{"formula": "La4N2S3", "sg": "#15", "case": "uniaxially strained by +3% along [010]", "xc": "r2SCAN+D3(BJ)-ATM", "calculated electronic band gap [eV]": 2.04}